DFT results

[MEAM (force field)] intermetallic PdAl in P213, +2% biaxial strain in the (001) plane: minimum optical phonon frequency ω_min at the Γ point (imaginary modes negative) = 84.16 1/cm
[PET-OMat-S (machine-learned potential)] Zr6AuP2 (zirconium gold phosphide) in P-62m: minimum optical phonon frequency ω_min at the Γ point (imaginary modes negative) = 76.53 1/cm
[MACE-MPA-0 (machine-learned potential)] CoAlSi (cobalt aluminum silicide) in P21/m, at 3 GPa: minimum optical phonon frequency ω_min at the Γ point (imaginary modes negative) = 168.8 1/cm
[PET-MAD-S 1.6 (machine-learned potential)] CaMo2O5 (calcium molybdenum oxide) in P21/m, +1.5% biaxial strain in the (100) plane: minimum optical phonon frequency ω_min at the Γ point (imaginary modes negative) = 94.74 1/cm